Simulation summary

[r2SCAN+rVV10] atomic S adsorbed on bare NiAl(110), coverage 1.08 per nm²: shortest S_ads–Al_surf bond distance = 2.43 Å, shortest S_ads–Ni_surf bond distance = 2.25 Å